Computed values

IBrCl (P21/c); rev-vdW-DF2; theoretical minimum direct energy gap: 1.23 eV
Zr3C2Bi2 (R-3m); r2SCAN+rVV10; net magnetic moment μ: 0.00 μ_B/atom
Cs2LuF5 (Amm2); r2SCAN meta-GGA; mass per unit volume: 5.54 g cm⁻³; energy above the lowest-energy combination of other phases: 52 meV/atom; cohesive energy per atom: 4.91 eV per atom
PtSbSe (P212121); r2SCAN meta-GGA; mass per unit volume: 9.75 g cm⁻³; energy above the lowest-energy combination of other phases: 91 meV/atom; cohesive energy per atom: 3.99 eV per atom; electronic DOS g(EF): 0.40 per eV per atom
Y2ScS2 (I4/mmm); r2SCAN meta-GGA; net magnetic moment μ: 0.00 μ_B/atom
Pb2SnBrF5 (P4mm); r2SCAN+rVV10; lowest zone-centre optical mode frequency: -38 cm⁻¹; frequency of the highest optical mode at the Γ point (LO–TO splitting included): 411 cm⁻¹
Sr2Ag2I (R-3m); r2SCAN+rVV10; photon-energy span of the optically clear window above the lowest-lying plasmon mode: 0.00 eV; hyperbolic bandwidth: 0.42 eV; CIE 1976 a,b chroma: 12; L* colour parameter: 75; a* (+ red, − green): 0.00; colour coordinate b*: 12
Tl2Mg(CO3)2 (R-3m); r2SCAN meta-GGA; enthalpy of formation: -1.67 eV per atom
MgZnGe (P4/nmm); r2SCAN meta-GGA; mass per unit volume: 5.01 g cm⁻³; energy above the lowest-energy combination of other phases: 61 meV/atom; cohesive energy per atom: 2.47 eV per atom; electronic DOS g(EF): 0.22 per eV per atom
HCN (Imm2); the Bethe-Salpeter equation for an X-ray absorption spectrum (on r2SCAN's bands); BSE-calculated cross-section σ at the first peak of the nitrogen K-edge NEXAFS spectrum: 10.508 Mb
KHg2ScO4 (C2/m); r2SCAN meta-GGA; net magnetic moment μ: 0.00 μ_B/atom
CsCuO2 (Immm); r2SCAN+rVV10; net magnetic moment μ: 0.00 μ_B/atom